DFT results

According to r2SCAN ΔSCF, substitutional F on the O site complexed with a vacant O site in bixbyite scandium oxide (charge +1, atom: Sc with 4 O at 2.03 to 2.15 Å and 1 F at 2.27 Å, 2.0 Å from the defect) (remark: such values missed their lab check, which had only other elements) has a Sc 2p XPS chemical shift vs. the equivalent site in the defect-free crystal of -0.50 eV, a Sc 2p core-level binding energy shift relative to the average over Sc sites in the perfect crystal of -0.52 eV, an initial-state contribution to the Sc 2p core-level shift relative to the same site in the perfect crystal of 0.36 eV and a core-hole screening component of the scandium 2p XPS chemical shift vs. the same crystallographic site in the defect-free crystal of -0.86 eV.